Calculated properties

crystal, symmetry, theory, remark, formation energy [eV atom⁻¹]
ordered Al0.25Ga0.75Sb, P3m1, DFT-LDA, doubtful: it includes the strain energy of another functional's geometry, -0.10
CoAgSrAs2, P4/nmm, PET-OMat-S (machine-learned potential), -, -0.55
AlGaNAs, R3m, MACE-MPA-0 (machine-learned potential), -, -0.34
TaWN2, P3m1, MACE-MPA-0 (machine-learned potential), -, -0.47